First-principles data

[r2SCAN+D3(BJ)-ATM] ordered Sr0.25Ca0.75Cu (space group P3m1, trigonal), tantalum-on-calcium substitution (site 3 of 3), 1 in 12 (remark: doubtful): energy of substitution = 2.92 eV